Simulation summary

r2SCAN on HSE06 geometries gives a vacancy of Ga next to a vacancy of N in wurtzite GaN (space group P63mc) (charge -1, spin 1/2, about C1 symmetry, nucleus: Ga with 4 N at 1.85 to 1.98 Å, 3.87 Å from the atom with the most spin) a ⁶⁹Ga nuclear quadrupole coupling eQV_zz/h of -26.9 MHz and an atomic spin population (Voronoi partitioning) of -0.001 electrons.
r2SCAN on HSE06 geometries predicts that a germanium–vacancy defect pair (Ge$_\text{Ga}$–V$_\text{Ga}$) in monoclinic gallium oxide (charge 0, spin 1, on the Ga site with 4 O at a mean 1.84 Å and the Ga site with 4 O at a mean 1.84 Å, about C2h symmetry, nucleus: Ga with 4 O at 1.83 to 1.88 Å, 3.25 Å from the atom with the most spin, mean of 4 alike) has a ⁶⁹Ga nuclear quadrupole coupling eQV_zz/h of 14.5 MHz and an atomic spin population (Voronoi partitioning) of -0.001 electrons.
DD-PBE0 on HSE06 geometries predicts that a magnesium–oxygen defect pair (Mg$_\text{Zn}$–O$_\text{i}$) in monoclinic InGaZnO$_4$ (IGZO) (space group P2/m, No. 10) (Ga and Zn ordered in rows, charge +1, spin 1/2, about Cs symmetry, nucleus: Ga with 5 O at 1.86 to 2.21 Å, 3.57 Å from the atom with the most spin, mean of 2 alike) has a ⁶⁹Ga nuclear quadrupole coupling eQV_zz/h of 16.2 MHz and an atomic spin population (Voronoi partitioning) of -0.001 electrons.
PBEsol on HSE06 geometries predicts that a gallium–nitrogen defect pair (Ga$_\text{Si}$–N$_\text{O}$) in alpha-quartz silica (charge 0, spin 1, about C1 symmetry, nucleus: Ga with 3 O at 1.76 to 1.77 Å and 1 N at 2.00 Å, part of the defect, 2.0 Å from the atom with the most spin) has a ⁶⁹Ga nuclear quadrupole coupling eQV_zz/h of 47.3 MHz and an atomic spin population (Voronoi partitioning) of -0.001 electrons.